## hydroxylated monoclinic ZrO2(-111) surface (4.5 bridging OH/nm²), surface Zr atom (bonded to 6 O, and to N of the adsorbate; 1.3 Å below the adsorbate-free surface's top heavy atom) beside the adsorbed product of the step O-H* + O-Hf(NEtMe)3* → (O)2Hf(NEtMe)2* + HNEtMe (earlier: Hf(NEtMe)4 binds at O-H and loses NEtMe as HNEtMe), adsorption density 0.75 nm⁻²
r2SCAN ΔSCF on r2SCAN+rVV10 geometries results
remark: its lab check passed, but had no case like this; the product may have lower forms; less sure for a transition metal in a compound
Zr 3d5/2 binding energy shift relative to the substrate peak: -0.11 eV
initial-state term of ΔEB(Zr 3d5/2) relative to the substrate line: -0.08 eV
Zr 3d5/2 core-level shift from the substrate line (final-state part only): -0.03 eV